First-principles data

Crystal, Space group, Method, Remark, ΔE vs. 1T structure [meV per atom]
cubic CrS2, Pa-3, DFT-LDA, doubtful: it includes the strain energy of another functional's geometry, -9.52
2H-VS2, P6_3/mmc, HSE06+D3(BJ), doubtful: it includes the strain energy of another functional's geometry, -104.2
hexagonal TiSe2, P6_3/mmc, RPA@r²SCAN, -, 128.3
TiS2, Pa-3, PET-OMat-S (machine-learned potential), doubtful: it includes the strain energy of another functional's geometry, 314.0
PdSe2, C2/c, optB88-vdW, doubtful: it includes the strain energy of another functional's geometry, 4.09
hexagonal SiTe2, P6_3/mmc, rVV10, -, 161.8
cubic VTe2, Pa-3, AM05+SOC, doubtful: it includes the strain energy of another functional's geometry, 91.70
PtTe2, Pa-3, rev-vdW-DF2, -, 131.6
hexagonal TiTe2, P6_3/mmc, RPA@r²SCAN, -, 100.5